First-principles data

HISS gives interstitial H in amorphous In-Al oxide (In:Al = 2:1) (mean over sites) (remark: a learned potential made the glass; not checked against measurements) a transition level below conduction band (+1/-1, counting only the hydride at -1) of -0.44 eV.
HSE06 predicts that the F_O defect in a-Ga-Zn-O (Ga/Zn = 1/2) (per-site values, averaged) (remark: a learned potential made the glass; not checked against measurements; some of its traps are shallow in r2SCAN, and may ionise in a larger cell) has a transition level below conduction band (+1/-1) of -0.36 eV.
r2SCAN predicts that an O2 molecule at an interstitial site in amorphous InGaZnO with an In:Ga:Zn ratio of 4:2:3 (at a site beside a void where it rests at charge 0 as a triplet O2 molecule, with O bonded to Zn at 2.32 Å, Zn at 2.37 Å, and O bonded to Zn at 2.23 Å) (remark: a learned potential made the glass; not checked against measurements, and a related check on crystals missed; one site in one model; includes a lasting rearrangement of the glass; in a larger cell the conduction band may take its electrons) has a transition level below conduction band (-1/-2) of 0.10 eV.
DD-PBE0 predicts that F on O's site in amorphous In-Ga-Zn oxide (In:Ga:Zn = 1:3:2) (at an O site originally bonded to Ga at 1.85 Å, In at 2.06 Å, In at 2.12 Å, Zn at 2.47 Å) (remark: a learned potential made the glass; not checked against measurements; one site in one model; one of its charges may have a lower form; the ion has left its site, so it's more like an interstitial near a neutral vacancy; it settled at another place or with other bonds) has a transition level below conduction band (+1/-1) of -0.31 eV.
HISS predicts that the N_O defect in a-Ga-Zn-O (Ga/Zn = 5/1) (on a threefold-coordinated O site with Ga neighbors at 1.84, 1.88 and 1.90 Å in the pristine host) (remark: a learned potential made the glass; not checked against measurements, and a related check on crystals missed; a single hole may be bound too weakly; one site in one model) has a transition level below conduction band (+1/0) of 2.74 eV, a transition level below conduction band (0/-1) of 1.77 eV, a transition level above valence band (+1/0) of 1.69 eV and a transition level above valence band (0/-1) of 2.66 eV.
HSE06 gives interstitial H in amorphous Sn-Zn-O with an Sn/Zn atomic ratio of 1/1 (per-site values, averaged) (remark: a learned potential made the glass; not checked against measurements; the RPA puts such levels lower in energy) a transition level below conduction band (+1/-1, counting only the hydride at -1) of -1.09 eV.
DD-RSH-CAM predicts that ruthenium incorporated on the zirconium sublattice in monoclinic zirconium(IV) oxide [P2_1/c] (remark: less sure for a partly filled d or f shell) has a transition level below conduction band (-2/-4) of 0.40 eV.
DD-RSH-CAM predicts that C on Ba's site in rhombohedral BaTiO3 [R3m] (remark: not converged with the cell's size) has a transition level below conduction band (+1/0) of 0.30 eV.
r2SCAN gives O vacancy in amorphous In–Ga–Zn–O with a cation ratio In:Ga:Zn of 1:1:2 (per-site values, averaged) (remark: a learned potential made the glass; not checked against measurements; the RPA puts such levels lower in energy; some of its traps are shallow in r2SCAN, and may ionise in a larger cell) a transition level below conduction band (+2/0) of -0.18 eV.
r2SCAN gives hydrogen interstitial (H_i) in a-In-Al-Zn-O with In:Al:Zn = 3:1:2 (154-atom supercell, sample 1) (remark: a learned potential made the glass; not checked against measurements; the RPA puts such levels lower in energy) a transition level below conduction band (+1/-1, between each charge's most stable site, counting only the hydride at -1) of -1.05 eV and a transition level below conduction band (+1/-1, between each charge's most stable site) of -0.73 eV.
HISS gives oxygen interstitial (O_i) in a-In-Ga-Zn-O with In:Ga:Zn = 4:1:1 (at a site where it rests at charge 0 as a peroxide ion, with O bonded to Ga at 2.00 Å, In at 2.26 Å, Zn at 2.30 Å, and O bonded to Zn at 1.99 Å, Ga at 2.03 Å, In at 2.28 Å) (remark: a learned potential made the glass; not checked against measurements, and a related check on crystals missed; one site in one model; includes a lasting rearrangement of the glass) a transition level below conduction band (0/-2) of 1.57 eV and a transition level above valence band (0/-2) of 1.69 eV.
DD-PBE0 gives chlorine substituting for oxygen in amorphous Ga2O3 (on a threefold-coordinated O site with Ga neighbors at 1.79, 1.86 and 1.98 Å in the pristine host) (remark: a learned potential made the glass; not checked against measurements; one site in one model; one of its charges may have a lower form; the ion has left its site, so it's more like an interstitial near a neutral vacancy; includes a lasting rearrangement of the glass) a transition level below conduction band (+1/-1) of 0.78 eV.